DFT results

Compound & Symmetry & Theory & Result \\
\hline
tetragonal CuRhTa & I4mm, No. 107 & r2SCAN meta-GGA & atomic volume 14.6 A^3/atom \\
Cu2RuO6 & P63/mcm & r2SCAN meta-GGA & formation enthalpy -0.46 eV atom⁻¹ \\